Calculated properties

SiO$_2$(101) (α-cristobalite, single SiOH: 4.9 nm⁻²), surface O atom (bonded to H and Si, and to Nb of the adsorbate; donating an H bond to O; level with the adsorbate-free surface's top heavy atom) beside intact adsorbed Nb(OEt)5, adsorbate coverage of 0.61 per nm²; r2SCAN on r2SCAN+rVV10 geometries; Bader charge of O (ground state): -1.50 e; Bader charge of O (with the core hole, counting its charge): -1.04 e